Calculated properties

ωB97X-D3(BJ) predicts that the abstraction transition state of ZnCl2(g) + H(g) → ZnCl(g) + HCl(g) (doublet pathway) has an abs(ν_imag) of 706 1/cm, a Zn–H bond length (additional bond between the reactants) of 1.72 angstrom, an order of the additional zinc-hydrogen bond between the two reacting species from Mayer analysis of 0.50, a Hirshfeld charge of the first reactant fragment of -0.01 e and a net spin population on the first reactant fragment of 0.85. ωB97X-D3(BJ) gives the transition state of the gas-phase abstraction SiH(N(CH3)2)3 + OH → Si(N(CH3)2)3 + H2O (doublet pathway) an abs(ν_imag) of 139 1/cm, a Si–O bond length (additional bond between the reactants) of 2.91 angstrom, an order of the additional silicon-oxygen bond between the two reacting species from Mayer analysis of 0.16, a Hirshfeld charge of the first reactant fragment of 0.10 e and a net spin population on the first reactant fragment of 0.20. ωB97X-D3(BJ) gives the transition state of the gas-phase reaction HfCp2Cl2 + Si(OH)(NH2)3 → Hf(OSi(NH2)3)CpCl2 + CpH (singlet path; second reactant: a molecular model of a silanol on nitride; surface modeled: silicon nitride) (remark: another of the model's groups binds in the highest saddle, which may lie too low) an abs(ν_imag) of 1030 1/cm, a Hf–Si bond length (additional bond between the reactants) of 2.96 angstrom, an order of the additional hafnium-silicon bond between the two reacting species from Mayer analysis of 0.13, a Hf–N bond length (additional bond between the reactants) of 2.32 angstrom, an order of the additional hafnium-nitrogen bond between the two reacting species from Mayer analysis of 0.60 and a Hirshfeld charge of the first reactant fragment of -0.11 e. ωB97X-D3(BJ) predicts that the transition state of the gas-phase reaction Si(CH3)3(OCH3) + Si(NH2)(OSiH3)3 → Si(CH3)3(NHSi(OSiH3)3) + CH3OH (singlet path; second reactant: a molecular model of an amino group on oxide; surface modeled: silicon oxynitride) has an abs(ν_imag) of 142 1/cm, an O–Si bond length (additional bond between the reactants) of 2.03 angstrom, an order of the additional oxygen-silicon bond between the two reacting species from Mayer analysis of 0.47 and a Hirshfeld charge of the first reactant fragment of -0.03 e. ωB97X-D3(BJ) gives the saddle point for the gas-phase WF6 + AlCl3 → WClF5 + AlCl2F ligand-exchange reaction (step 1 of the 2-step singlet mechanism) an abs(ν_imag) of 87 1/cm and a Hirshfeld charge of the first reactant fragment of 0.24 e. ωB97X-D3(BJ) gives the transition state of the gas-phase oxidative addition IrCp(CO) + CH4 → IrH(CH3)Cp(CO) (triplet channel) an abs(ν_imag) of 912 1/cm, a Hirshfeld charge of the first reactant fragment of 0.00 e and a net spin population on the first reactant fragment of 1.79. ωB97X-D3(BJ) predicts that the transition state of the gas-phase protolysis TiCpCl3 + HCOOH → Ti(HCOO)CpCl2 + HCl (S = 0 pathway) has an abs(ν_imag) of 161 1/cm and a Hirshfeld charge of the first reactant fragment of 0.06 e. ωB97X-D3(BJ) gives the transition state of the gas-phase protolysis Ni(CH2CHCH2)Cp + HI → NiCpI + CH3CHCH2 (S = 0 pathway) an abs(ν_imag) of 923 1/cm, a Ni–H bond length (additional bond between the reactants) of 1.85 angstrom, an order of the additional nickel-hydrogen bond between the two reacting species from Mayer analysis of 0.17 and a Hirshfeld charge of the first reactant fragment of 0.40 e. ωB97X-D3(BJ) gives the transition state of the gas-phase protolysis TiF4 + CH3CH(CH3)OH → Ti(CH3CH(CH3)O)F3 + HF (singlet path) an abs(ν_imag) of 600 1/cm and a Hirshfeld charge of the first reactant fragment of -0.15 e. ωB97X-D3(BJ) predicts that the transition state of the gas-phase reaction HfCpCl3 + HOSiH2OSiH2OH → Hf(OSiH2OSiH2OH)Cl3 + CpH (singlet path, step 2 of 2; path: direct proton transfer from the second OH; second reactant: a molecular model of a pair of neighbouring silanols; surface modeled: silica) has an abs(ν_imag) of 1065 1/cm, a Hf–O bond length (additional bond between the reactants) of 2.17 angstrom, an order of the additional hafnium-oxygen bond between the two reacting species from Mayer analysis of 0.56 and a Hirshfeld charge of the first reactant fragment of 0.15 e. ωB97X-D3(BJ) gives the transition state of the gas-phase oxidative addition Rh(hfac)(CO)2 + H2 → RhH2(hfac)(CO)2 (singlet path; hfac: hexafluoroacetylacetonate) an abs(ν_imag) of 185 1/cm and a Hirshfeld charge of the first reactant fragment of -0.02 e. ωB97X-D3(BJ) predicts that the transition state of the gas-phase reaction MoO2Br2 + Si(OH)(CH3)(OSiH3)2 → MoO(OSi(CH3)(OSiH3)2)(OH)Br2 (singlet path; second reactant: a molecular model of a silanol beside a methyl; surface modeled: a low-k organosilicate) has an abs(ν_imag) of 1352 1/cm and a Hirshfeld charge of the first reactant fragment of 0.07 e. ωB97X-D3(BJ) predicts that the saddle point for the gas-phase WCl6 + SiH(CH3)3 → WHCl5 + SiCl(CH3)3 ligand-exchange reaction (S = 0 pathway) has an abs(ν_imag) of 111 1/cm, a W–Si bond length (additional bond between the reactants) of 3.31 angstrom, an order of the additional tungsten-silicon bond between the two reacting species from Mayer analysis of 0.14 and a Hirshfeld charge of the first reactant fragment of -0.17 e. ωB97X-D3(BJ) predicts that the transition state of the gas-phase ligand exchange Pt(CH3)3Cp + AlH3 → PtH(CH3)2Cp + AlH2(CH3) (step 2 of the 2-step singlet mechanism) has an abs(ν_imag) of 129 1/cm, a Pt–Al bond length (additional bond between the reactants) of 2.66 angstrom, an order of the additional platinum-aluminum bond between the two reacting species from Mayer analysis of 0.31 and a Hirshfeld charge of the first reactant fragment of 0.13 e. ωB97X-D3(BJ) gives the transition state of the gas-phase oxidative addition RhCl(PF3) + CH3CH2I → Rh(C2H5)ClI(PF3) (triplet path) an abs(ν_imag) of 242 1/cm, a Rh–H bond length (additional bond between the reactants) of 1.84 angstrom, an order of the additional rhodium-hydrogen bond between the two reacting species from Mayer analysis of 0.27, a Hirshfeld charge of the first reactant fragment of -0.05 e and a net spin population on the first reactant fragment of 1.69. ωB97X-D3(BJ) predicts that the transition state of the gas-phase abstraction Ru(dmpd)2 + OH → Ru(CH3C(CH2)CHC(CH2)CH2)(dmpd) + H2O (doublet path; dmpd: 2,4-dimethylpentadienyl) has an abs(ν_imag) of 1374 1/cm, a Ru–O bond length (additional bond between the reactants) of 2.12 angstrom, an order of the additional ruthenium-oxygen bond between the two reacting species from Mayer analysis of 0.51, a Hirshfeld charge of the first reactant fragment of 0.20 e and a net spin population on the first reactant fragment of 0.98. ωB97X-D3(BJ) predicts that the transition state of the gas-phase reaction Al(CH3CH(CH3)O)(CH3)2 + Si(NH2)4 → Al(NHSi(NH2)3)(CH3CH(CH3)O)(CH3) + CH4 (singlet path; second reactant: a molecular model of an amino group; surface modeled: silicon nitride) has an abs(ν_imag) of 1528 1/cm, an Al–H bond length (additional bond between the reactants) of 1.77 angstrom, an order of the additional aluminum-hydrogen bond between the two reacting species from Mayer analysis of 0.21 and a Hirshfeld charge of the first reactant fragment of 0.00 e. ωB97X-D3(BJ) predicts that the transition state for CH3C(O)OH + cyclo[OSiH2OSiH2OSiH2OSiH2] → CH3C(O)OSiH2OSiH2OSiH2OSiH2OH in the gas phase (singlet path; second reactant: a molecular model of a siloxane ring of four Si; surface modeled: silica) has an abs(ν_imag) of 114 1/cm and a Hirshfeld charge of the first reactant fragment of 0.04 e. ωB97X-D3(BJ) predicts that the transition state of the gas-phase silylation Co(tmeda)Cl2 + Si2H6 → Co(tmeda)(SiH3)Cl + SiH3Cl (quartet path; tmeda: tetramethylethylenediamine) has an abs(ν_imag) of 208 1/cm, a Co–Si bond length (additional bond between the reactants) of 2.46 angstrom, an order of the additional cobalt-silicon bond between the two reacting species from Mayer analysis of 0.39, a Co–H bond length (additional bond between the reactants) of 1.93 angstrom, an order of the additional cobalt-hydrogen bond between the two reacting species from Mayer analysis of 0.19 and a Hirshfeld charge of the first reactant fragment of 0.12 e. ωB97X-D3(BJ) predicts that the transition state for the oxidative addition reaction Ru(CH2CHCH2)2 + H2 → RuH2(CH2CHCH2)2 in the gas phase (step 2 of the 2-step singlet mechanism) has an abs(ν_imag) of 548 1/cm and a Hirshfeld charge of the first reactant fragment of 0.08 e. ωB97X-D3(BJ) predicts that the gas-phase silyl-transfer TS leading from the reactants SiCl(CH3)3 and SiH4 to the products CH3SiCl(CH3)SiH3 and CH4 (S = 0 pathway) has an abs(ν_imag) of 1348 1/cm, a Si–H bond length (additional bond between the reactants) of 1.58 angstrom, an order of the additional silicon-hydrogen bond between the two reacting species from Mayer analysis of 0.36 and a Hirshfeld charge of the first reactant fragment of -0.05 e. ωB97X-D3(BJ) predicts that the transition state of the gas-phase ligand exchange Cu(Me-amd) + Si2H6 → CuH + CH3NC(CH3)N(CH3)SiH2SiH3 (singlet path; Me-amd: N,N'-dimethylacetamidinate) has an abs(ν_imag) of 124 1/cm, a copper–silicon interatomic distance (shorter additional reactant–reactant bond) of 2.34 angstrom, a Cu-Si Mayer bond index for the shorter of the additional bonds between the reactant fragments of 0.45, a r(Cu-Si) for the longer additional inter-reactant bond of 2.46 angstrom, a Cu-Si Mayer bond index for the longer of the additional bonds between the reactant fragments of 0.32 and a Cu–H bond length (additional bond between the reactants) of 1.71 angstrom. ωB97X-D3(BJ) gives the transition state of the gas-phase protolysis SiH2I2 + HI → SiHI3 + H2 (singlet path) an abs(ν_imag) of 752 1/cm, a Si–H bond length (additional bond between the reactants) of 1.79 angstrom, an order of the additional silicon-hydrogen bond between the two reacting species from Mayer analysis of 0.24 and a Hirshfeld charge of the first reactant fragment of 0.16 e. ωB97X-D3(BJ) predicts that the gas-phase silyl-transfer TS leading from the reactants Hf(CH3O)4 and SiH4 to the products Hf(CH3O)3(SiH3) and CH3OH (S = 0 pathway) has an abs(ν_imag) of 939 1/cm and a Hirshfeld charge of the first reactant fragment of 0.14 e. ωB97X-D3(BJ) predicts that the transition state of the gas-phase reaction Hf(N(CH3)2)3Cp + SiH3OH → Hf(N(CH3)2)2(OSiH3)Cp + HN(CH3)2 (singlet path; second reactant: a molecular model of a lone silanol, in its smallest model; surface modeled: silica) has an abs(ν_imag) of 42 1/cm and a Hirshfeld charge of the first reactant fragment of 0.07 e. ωB97X-D3(BJ) predicts that the gas-phase silyl-transfer TS leading from the reactants MoO2Cl2 and Si2H6 to the products MoO2(SiH3)Cl and SiH3Cl (S = 0 pathway) has an abs(ν_imag) of 170 1/cm and a Hirshfeld charge of the first reactant fragment of -0.23 e. ωB97X-D3(BJ) gives the transition state of the gas-phase ligand exchange Pt(MeCp)(CH3)3 + AlH3 → PtH(MeCp)(CH3)2 + AlH2(CH3) (step 2 of the 2-step singlet mechanism) an abs(ν_imag) of 126 1/cm, a Pt–Al bond length (additional bond between the reactants) of 2.65 angstrom, an order of the additional platinum-aluminum bond between the two reacting species from Mayer analysis of 0.32 and a Hirshfeld charge of the first reactant fragment of 0.14 e. ωB97X-D3(BJ) gives the TS for the abstraction SnCl4 + CH3 → SnCl3 + CH3Cl in the gas phase (doublet pathway) an abs(ν_imag) of 496 1/cm, a Hirshfeld charge of the first reactant fragment of -0.12 e and a net spin population on the first reactant fragment of 0.47. ωB97X-D3(BJ) predicts that the transition state of the gas-phase protolysis Al(CH3)3 + CH3CH(CH3)OH → Al(CH3CH(CH3)O)(CH3)2 + CH4 (singlet path) has an abs(ν_imag) of 1275 1/cm, an Al–H bond length (additional bond between the reactants) of 1.80 angstrom, an order of the additional aluminum-hydrogen bond between the two reacting species from Mayer analysis of 0.14 and a Hirshfeld charge of the first reactant fragment of -0.04 e. ωB97X-D3(BJ) predicts that the transition state of the gas-phase ligand exchange SiCl4 + AlH(CH3)2 → SiHCl3 + Al(CH3)2Cl (singlet path, step 2 of 2) has an abs(ν_imag) of 79 1/cm, a Si–Al bond length (additional bond between the reactants) of 2.90 angstrom, an order of the additional silicon-aluminum bond between the two reacting species from Mayer analysis of 0.16 and a Hirshfeld charge of the first reactant fragment of -0.08 e. ωB97X-D3(BJ) gives the transition state of the gas-phase reaction Hf(CH3)2Cp2 + cyclo[OSiH2OSiH2OSiH2OSiH2] → Hf(OSiH2OSiH2OSiH2OSiH2CH3)(CH3)Cp2 (singlet path; second reactant: a molecular model of a siloxane ring of four Si; surface modeled: silica) an abs(ν_imag) of 126 1/cm and a Hirshfeld charge of the first reactant fragment of 0.14 e. ωB97X-D3(BJ) predicts that the transition state of the gas-phase ligand exchange SiH(CH3)3 + AlCl3 → SiHCl(CH3)2 + Al(CH3)Cl2 (singlet path) has an abs(ν_imag) of 293 1/cm and a Hirshfeld charge of the first reactant fragment of 0.17 e.